{"compound": "amorphous-phase InGaZnO4", "system": "H atom (neighbours Zn at 1.76 Å (which has 4 O); nearest O at 2.40 and 2.43 Å) with the most spin in its sphere at interstitial H (charge 0; as H on metal; nearest metals Zn at 1.8 Å, Zn at 2.4 Å, Ga at 2.4 Å, In at 2.5 Å and In at 2.9 Å)", "method": "LAK on r2SCAN geometries", "remark": "a learned potential made the glass; this form is never the stable one in HSE06", "¹H isotropic hyperfine coupling constant [MHz]": 911, "¹H A-tensor principal value (smallest by absolute value) [MHz]": 909, "¹H A-tensor principal value (middle by absolute value) [MHz]": 912, "¹H hyperfine coupling tensor principal component (largest in magnitude) [MHz]": 912}